## B₂SbAs in Cm
evGW0@r²SCAN results
calculated lowest direct band-gap energy E_dir: 1.305 eV

## cesium fluorosilicate in Fm3̄m
HISS results
calculated lowest direct band-gap energy E_dir: 10.47 eV

## AlSeF in C2/m
HSE06+D3(BJ) results
calculated lowest direct band-gap energy E_dir: 4.533 eV

## wurtzite MgSe in P63mc, -2.25% uniaxial strain along [1-100]
HSE06@PBE results
calculated lowest direct band-gap energy E_dir: 3.591 eV
observed: unstrained MgSe (zinc blende, F-43m): band gap = 4.05 eV (300 K)

## HfTiSi2O8 in P3
r2SCAN results
calculated lowest direct band-gap energy E_dir: 4.768 eV

## C₂₀H₁₃Br₂P in P1̄
HSE06+D3 results
calculated lowest direct band-gap energy E_dir: 3.919 eV

## molybdenum disulphide in P6̄m2
r²SCAN+D3(BJ) results
calculated lowest direct band-gap energy E_dir: 1.802 eV

## TiMo2S8 in P-3m1
LMBJ results
calculated lowest direct band-gap energy E_dir: 0.480 eV